crystal, case, theory, remark, result
amorphous SiCN:H dielectric whose H atomic fraction is 21% (represented by Si46N32C26H28), "reaction Si-H + HBr → Si-Br + H2 of one molecule with one Si-H bond, at one 1.49 Å bond picked as typical, with the attacked Si bonded to 1 H, 1 N and 2 C, and the leaving H to 1 Si, with the molecule beside it, before it reacts", r2SCAN+rVV10, the glass is a bond-switching model, Bader charge on the attacked Si atom 2.80 e; partial charge (Bader) on the leaving H -0.67 e; AIM charge on the bromine atom from the reactant molecule -0.09 e; partial charge (Bader) on the transferred H 0.09 e
amorphous Si:H at 10 at.% H concentration (cell composition H12Si108), "reaction Si-Si + H2S → Si-SH + H-Si of one molecule with one Si-Si bond, at one 2.41 Å bond picked as typical, with the attacked Si bonded to 4 Si, and the leaving Si to 4 Si at angles of 90°, 107° and 118° to the bond, before the molecule comes", r2SCAN+rVV10, a learned potential made the glass, Bader charge on the attacked Si atom 0.05 e; partial charge (Bader) on the leaving Si -0.01 e